{"compound": "Na2Nb2SSe3 (11-20) surface", "space_group": "P3m1, no. 156", "system": "7.0 Å thin film", "method": "PET-OMAD-S (machine-learned potential)", "surface energy γ [J m-2]": 1.1}
{"compound": "CoGa5Rh4 (110) surface", "space_group": "P4/mmm, no. 123", "system": "6.3 Å thin film", "method": "PBEsol", "electron work function [eV]": 4.9}
{"compound": "Co2Ge3RhSc3 (010) surface", "space_group": "Amm2, no. 38", "system": "22.1 Å thin film", "method": "HSE06", "electronic density of states near the Fermi level (within about 0.2 eV) [states/eV per atom]": 0.331}
{"compound": "CdCs4F12Ni3", "space_group": "R-3m, no. 166", "method": "PBEsol+DMFT", "largest local d moment surviving at long times in the paramagnet [μB]": 1.933, "largest instantaneous d-shell moment m_inst [μB]": 1.950}
{"compound": "As3K2Mo3", "space_group": "P-6m2, no. 187", "system": "P substituting for As (P_As) (site 1 of 2), site fraction 1/12", "method": "r2SCAN+D3(BJ)", "energy of substitution [eV]": -0.1}
{"compound": "Al8AuPd7", "space_group": "Cm, no. 8", "method": "r2SCAN", "cell volume per atom [A^3/atom]": 16}
{"compound": "BaCuSn", "space_group": "C2/m, no. 12", "method": "r2SCAN+SOC", "cell volume per atom [A^3/atom]": 30}
{"compound": "Au (gold)", "space_group": "Im-3m, no. 229", "system": "Sc substitutional (Sc_Au), site fraction 1/32", "method": "HSE06", "electronic density of states near the Fermi level (within about 0.4 eV) [states/eV per atom]": 0.227}
{"compound": "HfMoZnZr (110) surface", "space_group": "P4mm, no. 99", "system": "11.9 Å thin film", "method": "WC", "electron work function [eV]": 4.3}
{"compound": "Ti15Te10Br2", "space_group": "P-1", "system": "far pair", "method": "HSE06", "electronic density of states near the Fermi level (within about 0.4 eV) [states/eV per atom]": 0.537}
{"compound": "Al3Ga2InSSe5", "space_group": "Cm, no. 8", "method": "PET-OMAD-S+D3(BJ) (machine-learned potential)", "formation energy per atom [eV/atom]": -0.6}
{"compound": "La6S8Y", "space_group": "I4/mmm, no. 139", "system": "neutral Y antisite on the La site (Y_La), calculated in a cell of 30 atoms", "method": "r2SCAN+D3(BJ)-ATM", "electronic density of states near the Fermi level (within about 0.4 eV) [states/eV per atom]": 0.446}